Computed values

[HSE06 (partly with r²SCAN force constants) + T-matrix and Boltzmann transport] bixbyite In2O3 (Ia-3), Cr on In's site, C2-symmetric In site, neutral, 3 unpaired electrons, 1e20 defects/cm³ (remark: the same calculation in r2SCAN missed its lab check; leaves out scattering by the defect's spin or reorientation): mean phonon-defect scattering rate from the force-constant change alone (0.5 THz) = 0.0033 ns⁻¹, mean phonon-defect scattering rate from the force-constant change alone (1 THz) = 0.056 ns⁻¹, mean phonon-defect scattering rate from the force-constant change alone (1.5 THz) = 0.31 ns⁻¹, mean phonon-defect scattering rate from the force-constant change alone (2 THz) = 1.2 ns⁻¹, mean phonon-defect scattering rate from the force-constant change alone (3 THz) = 9.1 ns⁻¹, mean phonon-defect scattering rate from the force-constant change alone (4 THz) = 16 ns⁻¹
[PBEsol] Mo3Si (Pm-3n), Cr3Si-type structure, in shear on (001) along [110], other stresses relaxed: true shear stress (at 1.4% shear strain) = 1.63 GPa, true shear stress (at 3.5% shear strain) = 4.07 GPa, true shear stress (at 7% shear strain) = 8.12 GPa, true shear stress (at 10.5% shear strain) = 12.0 GPa, true shear stress (at 14% shear strain) = 15.5 GPa, true shear stress (at 17.5% shear strain) = 18.3 GPa